[r2SCAN+U] K2CoVO5 (P21): formation energy per atom = -1.99 eV atom⁻¹
[HSEsol] BaYAgSe3 (Cmcm): formation energy per atom = -1.80 eV atom⁻¹